Computed values

## InGa4Al3P8 [P-42m], S substituting for P (next to 1 Al, 2 Ga and 1 In), 1 in 16
PBEsol results
calculated widest gap near the Fermi level: 1.253 eV
calculated gap between filled and empty levels: 0.000 eV